{"compound": "HfO2", "space_group": "P42/nmc", "system": "interstitial carbon", "method": "DD-RSH-CAM", "remark": "a lower state may be missing; this method missed its lab check", "charge-state transition level (4+/2+) referenced to the VBM [eV]": 4.37, "charge-state transition level (4+/2+) under the CBM [eV]": 2.95, "charge-state transition level (2+/0) referenced to the VBM [eV]": 4.79, "charge-state transition level (2+/0) under the CBM [eV]": 2.53}